Relaxed structures from a DFT study of these cases:
- an O vacancy with added N near the interface of orthorhombic HfO2(100) on amorphous SiO2
- an O vacancy near the interface of orthorhombic HfO2(100) on amorphous SiO2

They can include metastable forms and reference structures, such as a clean host or a free molecule. Learned potentials proposed many of the starting structures, and made any amorphous part.

A periodic cell (Hf50NO173Si37, charge +2, net moment 1 μB), relaxed in HSE06:
261
Lattice="11.2608 0 0 0.0512 11.2991 0 0 0 25.829" pbc="T T T"
O 9.629 7.973 0.017
O 11.168 10.222 0.037
O 6.718 1.061 0.142
O 2.849 6.012 0.176
O 4.928 7.648 0.21
O 9.272 1.885 0.285
O 0.308 6.745 0.339
O 7.227 8.832 0.259
O 4.864 4.125 0.435
O 2.445 10.916 0.385
Hf 2.413 1.823 0.916
Hf 9.075 4.093 0.923
Hf 1.072 4.93 0.906
Hf 3.542 9.285 1.065
Hf 11.248 8.565 1.175
Hf 6.81 10.67 1.242
Hf 5.892 2.767 1.341
Hf 4.618 5.873 1.25
Hf 10.43 0.594 1.417
Hf 8.19 7.369 1.391
O 4.231 1.579 1.783
O 10.864 3.679 1.836
O 8.762 10.687 1.757
O 6.546 6.172 1.878
O 1.846 8.421 1.898
O 7.685 3.303 2.411
O 2.025 3.384 2.415
O 5.323 10.049 2.401
O 0.947 1.077 2.456
O 9.891 7.887 2.547
O 8.858 5.572 2.561
O 4.154 7.878 2.628
O 6.483 0.994 2.722
O 3.268 5.558 2.667
O 10.997 10.176 2.682
O 0.74 6.092 2.946
O 7.485 8.626 2.988
O 3.02 10.665 3.039
O 9.78 1.6 3.117
O 5.316 3.933 3.053
Hf 4.601 0.494 3.577
Hf 0.274 2.814 3.58
Hf 7.036 5.067 3.609
Hf 2.417 7.278 3.574
Hf 9.241 9.639 3.689
Hf 5.631 8.544 3.931
Hf 7.939 1.781 3.998
Hf 3.433 4.027 3.975
Hf 10.272 6.257 3.976
Hf 1.264 10.817 3.969
O 3.487 1.932 4.47
O 10.309 4.196 4.511
O 5.817 6.483 4.471
O 1.255 8.73 4.503
O 8.096 11.036 4.554
O 0.515 1.268 5.047
O 7.298 3.528 5.049
O 9.546 8.053 5.029
O 5.055 10.3 5.016
O 2.75 5.779 5.095
O 1.676 3.515 5.186
O 8.437 5.786 5.173
O 3.935 8.032 5.223
O 6.172 1.267 5.303
O 10.68 10.315 5.291
O 4.672 4.221 5.707
O 0.165 6.486 5.719
O 6.934 8.781 5.672
O 2.446 11.022 5.733
O 9.138 1.984 5.781
Hf 2.294 1.772 6.236
Hf 9.086 4.045 6.23
Hf 4.572 6.294 6.208
Hf 0.087 8.565 6.236
Hf 6.843 10.822 6.249
Hf 8.102 7.383 6.53
Hf 10.331 0.592 6.623
Hf 5.857 2.84 6.606
Hf 1.377 5.09 6.593
Hf 3.638 9.614 6.564
O 6.404 6.205 7.098
O 1.924 8.474 7.109
O 4.128 1.71 7.165
O 10.905 3.93 7.156
O 8.636 10.774 7.236
O 3.163 5.612 7.645
O 9.864 7.924 7.605
O 5.394 10.17 7.633
O 0.845 1.112 7.654
O 7.629 3.399 7.704
O 8.754 5.639 7.763
O 4.281 7.915 7.815
O 6.511 1.115 7.949
O 2 3.358 7.855
O 11.005 10.165 7.898
O 0.788 6.215 8.325
O 7.521 8.509 8.313
O 5.276 3.92 8.386
O 3.07 10.723 8.368
O 9.745 1.695 8.483
Hf 6.932 5.182 8.837
Hf 2.521 7.379 8.801
Hf 4.701 0.609 8.871
Hf 0.195 2.853 8.876
Hf 9.211 9.67 8.889
Hf 10.172 6.335 9.072
Hf 3.458 4 9.224
Hf 5.695 8.616 9.208
Hf 1.248 10.793 9.21
Hf 7.874 1.94 9.305
O 1.284 8.73 9.647
O 5.677 6.541 9.672
O 10.276 4.296 9.772
O 3.51 1.933 9.87
O 9.6 8.063 10.141
O 0.565 1.246 10.247
O 2.752 5.776 10.174
O 5.202 10.4 10.233
O 8.352 11.222 10.16
O 8.382 5.926 10.324
O 7.222 3.704 10.378
O 6.13 1.41 10.548
O 1.647 3.488 10.495
O 3.904 8.124 10.513
O 10.78 10.277 10.517
O 7.065 8.961 10.854
O 4.588 4.235 11.045
O 11.288 6.488 10.961
O 8.977 2.224 11.147
O 2.473 10.899 11.086
Hf 0.147 8.487 11.349
Hf 4.447 6.328 11.41
Hf 2.324 1.608 11.516
Hf 8.985 4.281 11.463
Hf 6.685 10.91 11.496
Hf 10.122 0.646 11.553
Hf 1.268 5.132 11.612
Hf 8.199 7.519 11.728
Hf 5.918 3.021 12.084
O 6.37 6.352 12.112
Hf 3.418 9.439 12.236
O 10.838 3.997 12.304
O 1.8 8.305 12.28
O 2.795 5.922 12.723
O 9.791 8.413 12.711
O 0.757 0.755 12.805
O 3.891 1.33 12.759
O 8.824 5.861 12.938
N 11.195 1.786 12.983
O 5.2 10.413 12.998
O 9.298 10.881 12.982
O 6.411 1.192 13.07
O 2.05 3.276 13.164
O 7.51 3.867 13.163
O 4.593 7.674 13.155
O 7.247 8.329 13.386
Si 6.111 7.235 13.519
Si 0.395 3.464 13.637
O 4.735 3.613 13.619
Si 5.01 0.592 13.708
O 0.737 5.244 13.823
Si 9.808 9.601 13.858
Si 7.874 5.199 14.119
O 2.766 9.882 14.069
Si 2.108 6.054 14.241
O 0.135 9.531 14.2
Si 3.311 3.594 14.33
O 6.56 6.077 14.585
Si 1.595 9.109 14.845
O 1.839 7.479 14.871
O 11.202 3.092 15.098
O 2.994 5.007 15.08
O 8.899 9.487 15.159
O 4.881 0.79 15.311
O 2.949 2.421 15.379
O 8.773 5.052 15.443
O 0.342 0.486 15.955
Si 11.055 1.965 16.247
Si 4.163 1.897 16.315
O 1.516 9.517 16.412
O 9.474 1.797 16.528
O 5.038 3.259 16.516
O 9.617 7.382 16.468
Si 9.111 8.915 16.659
Si 9.412 5.804 16.756
Si 0.465 10.563 17.043
O 10.769 5.032 17.168
O 7.453 3.207 17.288
O 10.292 9.823 17.296
O 0.554 2.642 17.493
O 7.704 9.024 17.471
O 3.712 1.411 17.791
Si 8.629 2.268 17.821
Si 5.995 3.678 17.755
O 8.528 5.676 18.071
Si 11.014 3.829 18.243
O 6.02 5.238 18.201
O 0.929 11.225 18.439
O 8.003 0.99 18.567
O 9.626 3.147 18.755
O 5.541 2.777 19.007
Si 7.015 8.898 18.956
Si 7.287 5.853 19.054
O 5.398 9.028 19.179
Si 4.239 1.87 19.286
O 0.641 4.302 19.459
O 7.282 7.399 19.462
O 1.241 6.886 19.699
O 9.978 0.007 19.934
Si 8.399 0.152 19.89
O 7.725 10.014 19.88
Si 0.303 10.913 19.902
O 0.436 9.328 20.045
O 4.686 0.559 20.086
O 3.271 2.692 20.31
O 7.468 5.024 20.419
Si 1.163 5.444 20.424
O 2.998 8.764 20.378
Si 1.477 8.238 20.556
Si 4.601 8.783 20.59
O 2.646 5.128 20.935
O 0.975 0.409 21.091
O 7.993 1.003 21.177
O 5.083 4.33 21.195
O 5.073 7.428 21.34
Si 3.563 3.901 21.387
Si 4.669 0.195 21.668
Si 6.574 4.616 21.699
O 0.179 5.525 21.704
O 5.005 9.919 21.672
O 1.034 7.962 22.095
O 3.25 0.49 22.322
O 7.209 3.284 22.325
Si 7.238 1.683 22.392
Si 1.672 0.653 22.509
O 5.757 1.056 22.489
O 6.469 5.796 22.805
Si 0.424 6.65 22.835
Si 5.417 7.024 22.865
O 3.352 3.638 22.978
O 1.354 2.117 23.126
O 1.249 10.872 23.638
O 8.084 1.368 23.747
O 4.068 6.672 23.668
O 10.32 6.785 23.676
O 6.132 8.232 23.705
O 1.578 6.24 23.871
Si 2.492 2.824 24.077
Si 2.801 6.954 24.655
O 3.3 1.726 24.927
Si 7.909 1.896 25.232
Si 10.123 6.425 25.249
O 2.633 8.478 25.165
Si 5.858 8.679 25.207
Si 1.151 11.059 25.218
O 1.867 3.559 25.448
O 10.62 4.77 25.484
O 7.417 3.393 25.605
O 5.193 10.099 25.621
O 0.589 1.222 25.757
O 8.588 5.876 25.803

A periodic cell (Hf50NO173Si37, charge +2, net moment 1 μB), relaxed in HSE06:
261
Lattice="11.2608 0 0 0.0512 11.2991 0 0 0 25.829" pbc="T T T"
O 9.628 7.957 0.012
O 11.169 10.213 0.032
O 6.715 1.048 0.152
O 2.846 6.004 0.163
O 4.926 7.644 0.206
O 9.268 1.869 0.281
O 0.309 6.733 0.333
O 7.225 8.822 0.258
O 4.854 4.107 0.448
O 2.444 10.908 0.384
Hf 2.415 1.813 0.914
Hf 9.075 4.078 0.927
Hf 1.072 4.919 0.912
Hf 3.538 9.276 1.068
Hf 4.614 5.866 1.24
Hf 11.248 8.554 1.168
Hf 6.811 10.657 1.251
Hf 10.43 0.581 1.419
Hf 5.89 2.753 1.351
Hf 8.188 7.354 1.387
O 4.229 1.56 1.786
O 10.865 3.663 1.842
O 8.765 10.673 1.757
O 6.543 6.152 1.877
O 1.844 8.404 1.898
O 7.689 3.285 2.418
O 2.026 3.368 2.418
O 5.325 10.035 2.41
O 0.95 1.062 2.463
O 9.893 7.871 2.542
O 8.858 5.557 2.562
O 4.154 7.863 2.627
O 6.483 0.98 2.727
O 3.271 5.541 2.66
O 11.001 10.161 2.681
O 0.741 6.075 2.944
O 7.486 8.609 2.986
O 3.02 10.646 3.046
O 9.784 1.582 3.123
O 5.32 3.906 3.066
Hf 4.602 0.477 3.581
Hf 0.279 2.795 3.584
Hf 7.037 5.048 3.611
Hf 2.418 7.261 3.573
Hf 9.244 9.621 3.687
Hf 5.631 8.528 3.934
Hf 7.941 1.762 4.003
Hf 3.434 4.011 3.974
Hf 10.273 6.24 3.975
Hf 1.264 10.802 3.976
O 3.486 1.913 4.474
O 10.313 4.177 4.518
O 5.819 6.466 4.472
O 1.257 8.712 4.503
O 8.093 11.015 4.55
O 9.548 8.034 5.025
O 5.055 10.285 5.025
O 0.519 1.251 5.064
O 7.302 3.509 5.054
O 2.754 5.763 5.091
O 1.678 3.499 5.184
O 8.441 5.765 5.173
O 3.938 8.018 5.228
O 6.178 1.247 5.303
O 10.683 10.298 5.29
O 4.668 4.2 5.712
O 0.168 6.465 5.719
O 6.934 8.762 5.669
O 9.142 1.96 5.793
O 2.443 11 5.75
Hf 2.307 1.755 6.244
Hf 9.091 4.023 6.232
Hf 4.577 6.277 6.21
Hf 0.093 8.546 6.234
Hf 6.843 10.802 6.248
Hf 8.098 7.358 6.524
Hf 10.34 0.569 6.633
Hf 5.855 2.819 6.605
Hf 1.381 5.069 6.592
Hf 3.642 9.596 6.576
O 6.407 6.178 7.097
O 1.929 8.452 7.11
O 4.14 1.672 7.161
O 10.906 3.907 7.174
O 8.646 10.744 7.218
O 3.166 5.596 7.639
O 9.865 7.898 7.595
O 5.401 10.151 7.647
O 0.858 1.087 7.688
O 7.637 3.378 7.708
O 2.009 3.338 7.835
O 8.757 5.615 7.766
O 4.287 7.896 7.822
O 6.514 1.097 7.949
O 11.02 10.141 7.892
O 0.794 6.196 8.328
O 7.515 8.476 8.302
O 5.295 3.904 8.383
O 3.076 10.687 8.408
O 9.752 1.66 8.515
Hf 6.939 5.165 8.847
Hf 2.526 7.366 8.805
Hf 4.723 0.575 8.902
Hf 0.211 2.821 8.885
Hf 9.208 9.615 8.857
Hf 10.18 6.291 9.073
Hf 3.472 3.984 9.204
Hf 5.694 8.611 9.226
Hf 1.25 10.776 9.227
Hf 7.851 1.936 9.297
O 5.69 6.529 9.681
O 1.293 8.718 9.658
O 3.539 1.936 9.822
O 10.298 4.263 9.789
O 9.597 8.013 10.123
O 8.342 11.202 10.096
O 2.761 5.754 10.162
O 0.532 1.205 10.322
O 8.4 5.875 10.333
O 5.221 10.377 10.277
O 1.668 3.456 10.448
O 7.224 3.691 10.396
O 3.9 8.111 10.518
O 10.748 10.217 10.477
O 6.163 1.37 10.574
O 7.089 8.94 10.841
O 4.578 4.221 11.044
O 11.287 6.446 10.984
O 8.955 2.199 11.152
O 2.466 10.951 11.163
Hf 10.005 0.566 11.41
Hf 4.448 6.316 11.414
Hf 0.133 8.443 11.353
Hf 2.38 1.651 11.525
Hf 9.027 4.244 11.495
Hf 1.294 5.087 11.596
Hf 6.758 10.879 11.562
Hf 8.195 7.476 11.703
Hf 5.925 3.014 12.095
O 6.371 6.337 12.118
O 10.912 3.826 12.297
O 1.785 8.377 12.275
Hf 3.434 9.452 12.252
O 4.021 1.481 12.718
O 2.742 6.048 12.675
O 9.781 8.342 12.706
O 8.983 10.733 12.755
O 8.854 5.833 12.934
N 0.78 1.716 13.035
O 5.183 10.468 13.024
O 10.997 0.94 13.122
O 6.478 1.204 13.112
O 2.228 3.51 13.095
O 7.547 3.849 13.169
O 4.609 7.692 13.161
O 7.254 8.328 13.365
Si 6.123 7.231 13.521
Si 0.539 3.438 13.64
O 4.853 3.773 13.644
Si 5.049 0.657 13.714
O 0.73 5.238 13.819
Si 9.68 9.608 13.76
O 2.698 9.95 14.043
Si 7.895 5.186 14.121
O 11.295 9.655 14.068
Si 2.058 6.14 14.198
Si 3.413 3.78 14.311
O 6.59 6.084 14.586
O 1.688 7.556 14.794
Si 1.476 9.19 14.759
O 11.078 3.07 14.993
O 3.049 5.192 15.046
O 8.85 9.557 15.117
O 4.844 0.877 15.305
O 2.97 2.589 15.323
O 8.781 5.067 15.454
O 0.303 0.528 15.945
Si 10.993 2.001 16.195
Si 4.135 2.006 16.29
O 1.392 9.542 16.339
O 9.57 7.44 16.422
O 9.426 1.824 16.528
O 5.035 3.347 16.51
Si 9.053 8.97 16.618
Si 9.405 5.862 16.744
Si 0.395 10.604 17.022
O 10.778 5.119 17.159
O 7.443 3.277 17.307
O 10.21 9.888 17.282
O 0.533 2.712 17.401
O 7.644 9.058 17.43
O 3.662 1.513 17.757
Si 8.617 2.329 17.827
Si 5.983 3.746 17.762
O 8.528 5.738 18.067
Si 11.026 3.887 18.199
O 6.012 5.303 18.211
O 0.896 11.236 18.42
O 7.983 1.067 18.588
O 9.643 3.208 18.73
Si 6.981 8.938 18.928
O 5.51 2.831 18.997
Si 7.289 5.908 19.053
O 5.364 9.041 19.155
Si 4.205 1.924 19.262
O 0.681 4.323 19.413
O 7.284 7.454 19.461
O 1.242 6.907 19.688
O 7.683 10.067 19.839
O 9.956 0.02 19.918
Si 8.38 0.19 19.882
Si 0.28 10.926 19.889
O 4.644 0.595 20.039
O 0.416 9.342 20.036
O 3.251 2.73 20.31
O 7.463 5.068 20.414
Si 1.17 5.46 20.404
O 2.978 8.794 20.39
Si 1.46 8.256 20.554
Si 4.584 8.81 20.578
O 2.648 5.161 20.944
O 0.949 0.42 21.084
O 7.996 1.016 21.19
O 5.082 4.347 21.207
O 5.061 7.46 21.334
Si 3.558 3.928 21.394
Si 4.65 0.233 21.624
O 5.01 9.961 21.636
Si 6.575 4.646 21.694
O 0.173 5.527 21.677
O 1.005 7.969 22.087
O 3.234 0.504 22.294
O 7.224 3.316 22.314
O 5.729 1.114 22.438
Si 7.224 1.714 22.382
Si 1.657 0.66 22.498
O 6.468 5.827 22.798
Si 0.412 6.644 22.82
Si 5.408 7.048 22.856
O 3.34 3.65 22.982
O 1.344 2.122 23.125
O 1.249 10.876 23.632
O 8.047 1.377 23.744
O 4.062 6.683 23.66
O 10.312 6.758 23.67
O 6.117 8.258 23.698
O 1.573 6.242 23.854
Si 2.485 2.823 24.076
Si 2.792 6.952 24.646
O 3.294 1.72 24.92
Si 7.899 1.888 25.237
Si 10.122 6.409 25.246
O 2.623 8.473 25.167
Si 5.853 8.681 25.209
Si 1.151 11.053 25.213
O 1.865 3.551 25.452
O 10.62 4.755 25.49
O 7.409 3.384 25.619
O 5.19 10.097 25.634
O 0.589 1.213 25.761
O 8.588 5.859 25.804

A periodic cell (Hf50NO173Si37, charge +1), relaxed in HSE06:
261
Lattice="11.2608 0 0 0.0512 11.2991 0 0 0 25.829" pbc="T T T"
O 9.635 7.957 0.018
O 11.169 10.205 0.035
O 6.718 1.049 0.155
O 2.856 6 0.164
O 4.933 7.635 0.209
O 9.273 1.874 0.283
O 0.322 6.738 0.331
O 7.232 8.822 0.262
O 4.865 4.116 0.436
O 2.446 10.906 0.383
Hf 2.408 1.811 0.927
Hf 9.077 4.082 0.934
Hf 1.079 4.928 0.937
Hf 3.544 9.282 1.085
Hf 11.253 8.552 1.181
Hf 4.619 5.863 1.258
Hf 6.813 10.657 1.257
Hf 10.427 0.582 1.423
Hf 5.886 2.759 1.352
Hf 8.193 7.354 1.395
O 4.229 1.564 1.781
O 10.866 3.663 1.838
O 8.763 10.677 1.758
O 6.551 6.157 1.877
O 1.85 8.403 1.899
O 0.949 1.059 2.447
O 7.684 3.286 2.416
O 2.022 3.363 2.424
O 5.324 10.025 2.404
O 9.894 7.87 2.549
O 8.861 5.557 2.561
O 4.158 7.852 2.627
O 6.475 0.978 2.733
O 3.25 5.535 2.654
O 10.996 10.161 2.676
O 0.737 6.074 2.937
O 5.314 3.93 3.049
O 7.489 8.614 2.984
O 3.023 10.643 3.016
O 9.776 1.586 3.114
Hf 4.597 0.474 3.585
Hf 0.272 2.796 3.591
Hf 7.042 5.05 3.62
Hf 2.424 7.259 3.586
Hf 9.247 9.622 3.7
Hf 5.639 8.522 3.939
Hf 7.935 1.765 4.013
Hf 3.434 4.011 3.985
Hf 10.275 6.24 3.989
Hf 1.265 10.797 3.968
O 3.494 1.921 4.459
O 10.313 4.18 4.516
O 5.822 6.465 4.467
O 1.256 8.711 4.496
O 8.099 11.02 4.556
O 0.518 1.243 5.022
O 9.545 8.035 5.031
O 5.063 10.282 5.013
O 7.295 3.514 5.053
O 2.753 5.757 5.09
O 1.678 3.491 5.19
O 8.446 5.766 5.175
O 3.934 8.008 5.211
O 6.182 1.251 5.322
O 10.683 10.296 5.277
O 4.672 4.202 5.707
O 0.18 6.469 5.709
O 6.936 8.761 5.67
O 2.467 11.006 5.701
O 9.143 1.973 5.774
Hf 2.295 1.75 6.241
Hf 9.082 4.027 6.249
Hf 4.576 6.272 6.22
Hf 0.089 8.547 6.242
Hf 6.846 10.808 6.268
Hf 8.101 7.359 6.544
Hf 10.326 0.576 6.623
Hf 5.849 2.826 6.636
Hf 1.378 5.064 6.607
Hf 3.655 9.598 6.561
O 6.41 6.165 7.089
O 1.931 8.481 7.11
O 4.127 1.694 7.163
O 10.9 3.921 7.168
O 8.635 10.759 7.24
O 0.839 1.09 7.595
O 3.162 5.595 7.641
O 9.871 7.889 7.604
O 5.41 10.152 7.639
O 7.625 3.379 7.712
O 8.749 5.613 7.773
O 4.297 7.893 7.791
O 1.994 3.34 7.868
O 10.998 10.127 7.858
O 6.5 1.11 7.98
O 0.792 6.191 8.307
O 7.53 8.485 8.301
O 3.094 10.721 8.311
O 5.257 3.901 8.405
O 9.737 1.681 8.473
Hf 2.542 7.335 8.798
Hf 4.68 0.622 8.906
Hf 0.203 2.83 8.898
Hf 6.932 5.154 8.86
Hf 9.221 9.637 8.894
Hf 10.184 6.292 9.084
Hf 5.705 8.619 9.202
Hf 1.278 10.706 9.153
Hf 7.881 1.927 9.341
Hf 3.43 3.958 9.293
O 5.71 6.549 9.65
O 1.278 8.66 9.631
O 10.249 4.25 9.792
O 3.482 1.929 9.886
O 0.574 1.132 10.1
O 9.602 8.021 10.134
O 2.753 5.768 10.199
O 5.203 10.397 10.245
O 8.355 11.214 10.162
O 8.387 5.902 10.342
O 7.237 3.686 10.402
O 1.593 3.478 10.546
O 3.912 8.126 10.459
O 10.765 10.194 10.458
O 6.129 1.408 10.58
O 7.083 8.973 10.836
O 0.032 6.444 10.932
O 2.51 10.822 10.946
O 4.622 4.259 11.042
O 9.014 2.206 11.177
Hf 4.472 6.354 11.39
Hf 0.173 8.422 11.353
Hf 10.155 0.568 11.489
Hf 2.144 1.511 11.53
Hf 9.005 4.263 11.488
Hf 6.669 10.919 11.521
Hf 8.225 7.529 11.722
Hf 1.302 5.18 11.768
Hf 5.877 3.056 12.136
O 6.387 6.399 12.108
Hf 3.432 9.475 12.189
O 1.846 8.294 12.275
O 10.821 4.045 12.482
N 0.213 1.703 12.577
O 0.763 0.403 12.702
O 9.819 8.454 12.701
O 3.742 1.316 12.786
O 2.983 5.909 12.754
O 8.81 5.887 12.948
O 5.188 10.449 12.994
O 9.363 10.917 13.023
O 6.309 1.243 13.104
O 4.628 7.777 13.101
O 7.467 3.904 13.186
O 1.96 3.467 13.262
O 7.275 8.391 13.367
Si 0.343 3.078 13.507
Si 6.125 7.311 13.494
O 4.647 3.64 13.647
O 0.747 5.89 13.633
Si 4.895 0.622 13.705
Si 9.87 9.619 13.875
O 2.763 10.056 13.991
Si 7.846 5.245 14.117
Si 2.182 6.286 14.201
O 0.172 9.46 14.292
Si 3.229 3.738 14.385
O 6.547 6.154 14.577
Si 1.702 9.231 14.866
O 11.128 2.978 14.99
O 2.206 7.685 14.952
O 2.888 5.139 15.121
O 8.934 9.511 15.168
O 4.779 0.829 15.316
O 2.886 2.542 15.428
O 8.716 5.063 15.459
O 0.286 0.478 15.951
Si 11.003 1.952 16.228
Si 4.106 1.96 16.311
O 1.63 9.649 16.438
O 9.43 1.803 16.543
O 5.028 3.292 16.526
O 9.603 7.382 16.47
Si 9.39 5.809 16.746
Si 9.137 8.923 16.657
O 10.749 5.03 17.136
Si 0.484 10.586 17.058
O 7.439 3.229 17.33
O 10.346 9.784 17.314
O 0.531 2.664 17.434
O 7.734 9.052 17.483
O 3.668 1.47 17.796
Si 8.613 2.284 17.846
Si 5.975 3.704 17.769
O 8.535 5.679 18.086
Si 11.01 3.841 18.215
O 6.014 5.264 18.215
O 0.905 11.285 18.453
O 7.99 1.007 18.597
O 9.638 3.151 18.763
O 5.512 2.809 19.024
Si 7.023 8.909 18.953
Si 7.29 5.866 19.06
O 5.402 9.027 19.167
Si 4.21 1.897 19.288
O 0.655 4.316 19.421
O 7.296 7.413 19.465
O 1.24 6.897 19.688
Si 8.387 0.158 19.91
O 7.704 10.026 19.898
Si 0.295 10.933 19.909
O 0.462 9.35 20.032
O 10.013 11.289 19.953
O 4.66 0.574 20.071
O 3.254 2.705 20.336
O 7.46 5.035 20.427
Si 1.161 5.451 20.406
O 3.007 8.758 20.384
Si 1.481 8.245 20.551
Si 4.611 8.788 20.583
O 2.64 5.141 20.935
O 0.95 0.432 21.106
O 7.992 1.008 21.198
O 5.074 4.345 21.219
O 5.092 7.44 21.339
Si 3.552 3.917 21.406
Si 4.655 0.207 21.652
Si 6.569 4.628 21.709
O 0.175 5.528 21.684
O 5.012 9.935 21.654
O 1.016 7.966 22.083
O 3.237 0.484 22.314
O 7.206 3.294 22.331
Si 7.224 1.694 22.402
Si 1.663 0.659 22.52
O 5.737 1.078 22.472
O 6.477 5.809 22.812
Si 0.423 6.646 22.826
Si 5.422 7.036 22.869
O 3.336 3.655 22.995
O 1.351 2.123 23.137
O 1.244 10.87 23.639
O 4.069 6.679 23.658
O 10.323 6.765 23.676
O 6.132 8.245 23.708
O 8.061 1.366 23.755
O 1.587 6.244 23.852
Si 2.486 2.826 24.095
Si 2.804 6.953 24.654
O 3.297 1.72 24.928
Si 7.903 1.888 25.246
O 2.637 8.474 25.167
Si 5.858 8.675 25.218
Si 1.15 11.048 25.222
Si 10.131 6.411 25.254
O 1.866 3.552 25.468
O 10.628 4.761 25.498
O 7.414 3.385 25.614
O 5.194 10.093 25.631
O 0.586 1.21 25.754
O 8.593 5.862 25.803
